Computed values

Compound  System  Functional  Remark  Isotropic ¹⁷⁷Hf hyperfine coupling a [MHz]  Axial ¹⁷⁷Hf hyperfine coupling b (A∥ = a + 2b) [MHz]
monoclinic HfO2  In_Hf-Nb_Hf, charge +1, spin 1/2, about C1 symmetry, nucleus: Hf with 7 O at 2.04 to 2.20 Å, 2.14 Å from the atom with the most spin  r2SCAN on HSE06 geometries  the isotropic part lacks core polarization  -17.8  -0.67